Computed values

PET-OMat-S (machine-learned potential) gives Ti2CrZn in P4/mmm (remark: without LO-TO splitting) a highest zone-center phonon frequency of 279 cm-1.

PBEsol predicts that Zn5Pd in #38 (remark: without LO-TO splitting) has a highest zone-center phonon frequency of 229 cm-1.

rVV10 predicts that TiZrHf2Se8 in #12 (remark: without LO-TO splitting) has a highest zone-center phonon frequency of 238 cm-1.

PET-OMat-S (machine-learned potential) gives LaScC in Pmmn (remark: without LO-TO splitting) a highest zone-center phonon frequency of 431 cm-1.

PBEsol gives AlCoY2 in #123 (remark: without LO-TO splitting) a highest zone-center phonon frequency of 243 cm-1.

PET-OMat-S (machine-learned potential) gives Nb2Hf2C3 in #12 (remark: without LO-TO splitting) a highest zone-center phonon frequency of 665 cm-1.

PET-OMat-S (machine-learned potential) gives GaFe4Hf5 in #123 (remark: without LO-TO splitting) a highest zone-center phonon frequency of 228 cm-1.

PBEsol gives K2HgTe2 in C2/m (remark: without LO-TO splitting) a highest zone-center phonon frequency of 206 cm-1.

PBEsol predicts that MoFe2Pt3 in P4/mmm (remark: without LO-TO splitting) has a highest zone-center phonon frequency of 258 cm-1.

MACE-MPA-0 (machine-learned potential) predicts that Nb2Ti5 in #15 (remark: without LO-TO splitting) has a highest zone-center phonon frequency of 205 cm-1.

PBEsol gives BaAgCrTe3 in P21/m (remark: without LO-TO splitting) a highest zone-center phonon frequency of 219 cm-1.

PET-OMat-S+D3(BJ) (machine-learned potential) gives Zn4HgSeTe4 in #160 (remark: without LO-TO splitting) a highest zone-center phonon frequency of 218 cm-1.